First-principles data

Formula & Symmetry & Functional & Computed minimum direct energy gap [eV] \\
\hline
ordered CdS0.25Se0.75 & R3m, No. 160 & HISS & 1.955 \\
SrCaMgSe3 & C2/c, No. 15 & HSE06 & 3.171 \\